{"formula": "ordered In0.2Ga0.8P0.4As0.6", "sg": "No. 44", "case": "-3% uniaxial strain parallel to [010]", "xc": "r²SCAN", "volume [Å³/atom]": 22.3}
{"formula": "AuCd2GaS4", "sg": "No. 121", "xc": "SCAN0", "computed band gap [eV]": 2.23}
{"formula": "Si4SO7", "sg": "No. 146", "xc": "r²SCAN", "hole mass (harmonic mean over directions) [m_e]": 1.318}
{"formula": "HfTi2C2", "sg": "P3m1", "case": "at 10 GPa", "xc": "LAK", "density of states within about 0.2 eV of the Fermi level [states/eV per atom]": 0.328}
{"formula": "Ta4Mn3", "sg": "I4/mmm", "xc": "PET-OMat-S (machine-learned potential)", "bulk modulus [GPa]": 225}
{"formula": "rubidium manganese trichloride", "sg": "No. 127", "case": "ferromagnetic alignment", "xc": "LDA+U", "largest spin moment on one atom [μB]": 4.579, "experiment": "RbMnCl3 (phase not stated): ordered moment = 4.2 μB (for Mn, 4.2 K, from (102) magnetic line, neutron diffraction)"}
{"formula": "TiMoS2Se2", "sg": "P3m1", "case": "-1.5% uniaxial strain along [11-20]", "xc": "rVV10", "computed band gap [eV]": 0.00}
{"formula": "BeZn4S3Se2", "sg": "No. 160", "xc": "HSE06", "formation energy [eV/atom]": -0.91}
{"formula": "Sr3Ca5Ni2S12", "sg": "R32", "case": "-2.4% biaxial strain in the (11-20) plane", "xc": "PET-OMAD-S (machine-learned potential)", "volume [Å³/atom]": 20.5}
{"formula": "Mn2Co3Ge", "sg": "No. 194", "xc": "HSE06", "net magnetic moment [μB/atom]": 2.19}
{"formula": "Zr2TiV6Mn3", "sg": "Immm", "xc": "r2SCAN+rVV10", "density of states within about 0.4 eV of the Fermi level [states/eV per atom]": 0.990}
{"formula": "CaNi2O3", "sg": "No. 71", "xc": "PBEsol+DMFT", "largest lasting moment of a d shell in the paramagnet [μB]": 1.892, "largest instantaneous moment of a d shell [μB]": 1.922}